DFT results

DFT-r2SCAN run on α-cristobalite GeO2, (100)-plane biaxial strain: +0.8% finished: direction-averaged hole mass m_h (harmonic mean) = 2.701 m_0, E_strained − E_unstrained = 0.008 meV/atom, half-trace of the in-plane stress tensor (compression negative) = 0.407 GPa
PBEsol+D3(BJ) run on SiC (space group P3m1, #156), uniaxial strain ε = +2% along [1-100] finished: direction-averaged hole mass m_h (harmonic mean) = 0.559 m_0 [experiment: unstrained SiC (alpha, wurtzite, P63mc): hole mass 1 m_e (300 K)]
rVV10 run on S2As2O9 (space group P21/c, #14), at 0.5 GPa finished: direction-averaged hole mass m_h (harmonic mean) = 2.293 m_0
DFT-r2SCAN run on BaP2O6 (space group C2/c, #15) finished: direction-averaged hole mass m_h (harmonic mean) = 2.488 m_0
AK13 run on Li12As2BiP (space group Imm2, #44), uniaxial strain ∥ [010]: -3.6%, transverse dimensions constant (remark: doubtful) finished: direction-averaged hole mass m_h (harmonic mean) = 0.528 m_0
DFT-r2SCAN run on GaMoF6 (space group Fm-3m, #225) (remark: doubtful) finished: direction-averaged hole mass m_h (harmonic mean) = 4.932 m_0
rev-vdW-DF2 run on NiSe5SF2 (space group P1, #1) finished: direction-averaged hole mass m_h (harmonic mean) = 0.663 m_0
DFT-r2SCAN run on SrKAs (space group P4/nmm, #129), fixed KSrSb cell finished: direction-averaged hole mass m_h (harmonic mean) = 1.220 m_0, optical transition energy (median) = 3.332 eV
DFT (LDA) run on LiYO2 (space group P63/mmc, #194) finished: direction-averaged hole mass m_h (harmonic mean) = 1.302 m_0, elastic tensor component C11 = 193.1 GPa, elastic tensor component C12 = 65.76 GPa, elastic tensor component C13 = 50.36 GPa, elastic tensor component C33 = 231.9 GPa
r2SCAN+D3(BJ) run on C14H12F12I2N2 (space group P-1, #2) (remark: doubtful) finished: direction-averaged hole mass m_h (harmonic mean) = 6.200 m_0
rVV10 run on RuN3O3Br (space group P63mc) (remark: doubtful) finished: direction-averaged hole mass m_h (harmonic mean) = 2.285 m_0
DFT-r2SCAN run on Zn3SbI3 (space group Pm, #6) finished: direction-averaged hole mass m_h (harmonic mean) = 0.271 m_0
DFT-r2SCAN run on LiAgCrO4 (space group I-4) (remark: doubtful) finished: direction-averaged hole mass m_h (harmonic mean) = 8.156 m_0
DFT (LDA) run on SnH3Cl (space group Cmc21, #36), at 1 GPa finished: direction-averaged hole mass m_h (harmonic mean) = 1.354 m_0
r2SCAN+rVV10 run on C12H28NiP2Se4 (space group P21/c, #14), at 6 GPa (remark: doubtful) finished: direction-averaged hole mass m_h (harmonic mean) = 7.428 m_0
DFT-r2SCAN run on Ba3SrPb2O8 (space group Amm2) (remark: doubtful) finished: direction-averaged hole mass m_h (harmonic mean) = 2.075 m_0
DFT-r2SCAN run on C8H6N2S6 (space group P21/c) finished: direction-averaged hole mass m_h (harmonic mean) = 1.197 m_0
GFN1-xTB (tight binding) run on W3Se3S2Te (space group Cm), +4.5% shear strain between [100] and [010] (remark: doubtful: it relaxed to a cell whose proportions differ from the given one's by over 8%) finished: direction-averaged hole mass m_h (harmonic mean) = 0.543 m_0, E_strained − E_unstrained = 9.709 meV/atom, shear stress σ_s = 3.835 GPa
DFT-PBEsol run on CuFeBr2I2 (space group P1), +2% biaxial strain in the (010) plane, other dimensions held finished: direction-averaged hole mass m_h (harmonic mean) = 1.220 m_0, maximum spin magnetic moment on a single atom = 3.477 μ_B, E_strained − E_unstrained = 1.733 meV/atom, half-trace of the in-plane stress tensor (compression negative) = 0.413 GPa
WC run on AlBN2 (space group P-4m2), +1.5% biaxial strain in the (110) plane finished: direction-averaged hole mass m_h (harmonic mean) = 0.853 m_0
DFT-PBEsol run on CdGeO3 (space group R-3c, #167) finished: direction-averaged hole mass m_h (harmonic mean) = 1.909 m_0, optical transition energy (median) = 8.460 eV
DFT-PBEsol run on TaNbO5 (space group Pm), +0.8% biaxial strain in the (001) plane (remark: doubtful) finished: direction-averaged hole mass m_h (harmonic mean) = 2.169 m_0
DFT-r2SCAN run on GeSb2Te4, sheet, -2% uniaxial strain along a shortest lattice vector finished: direction-averaged hole mass m_h (harmonic mean) = 0.211 m_0
r2SCAN+SOC run on MgCaO2 (space group Pmmn, #59) finished: direction-averaged hole mass m_h (harmonic mean) = 0.975 m_0
r2SCAN+rVV10 run on In3AlCd2S8 (space group R-3m, #166) finished: direction-averaged hole mass m_h (harmonic mean) = 1.224 m_0
vdW-DF-cx run on SNF3 (space group Pnma, #62) finished: direction-averaged hole mass m_h (harmonic mean) = 3.073 m_0
DFT-PBEsol run on Mg4Cd2S3Se3 (space group P3m1, #156) finished: direction-averaged hole mass m_h (harmonic mean) = 0.418 m_0, G_VRH = 16.14 GPa, Hill Young's modulus E_H = 43.99 GPa, elastic tensor component C11 = 77.34 GPa, elastic tensor component C12 = 46.05 GPa
DFT-r2SCAN run on ZnMgO2 (space group P3m1, #156), uniaxial strain ε = -3% along [11-20] (remark: doubtful) finished: direction-averaged hole mass m_h (harmonic mean) = 0.895 m_0
r2SCAN+D3(BJ) run on Bi2Si3S9 (space group P63/m, #176) finished: direction-averaged hole mass m_h (harmonic mean) = 3.049 m_0
DFT-PBEsol run on double perovskite TaYSr2O6, at 8 GPa (remark: doubtful) finished: direction-averaged hole mass m_h (harmonic mean) = 3.550 m_0
AK13 run on C18H8N4O2 (space group C2/m), +2% uniaxial strain along [100] (remark: doubtful) finished: direction-averaged hole mass m_h (harmonic mean) = 3.297 m_0
r2SCAN+rVV10 run on ZnPbSSe (space group R3m, #160), at 1 GPa finished: direction-averaged hole mass m_h (harmonic mean) = 0.421 m_0